[GGA-PBEsol] Cs6RbKHg4P4 in Cm: mean distance between the mercury site and the 2 closest atoms = 2.649 Å